Computed values

optB88-vdW//rev-vdW-DF2 predicts that the reaction Al(CH3)3F* → Al(CH3)2F* + CH3* on Mo(321) (remark: this method puts whole depositions too far uphill; a bond is so stretched that an adsorbate may be little more than its pieces) has a reaction energy (each species adsorbed separately) of -1.22 eV.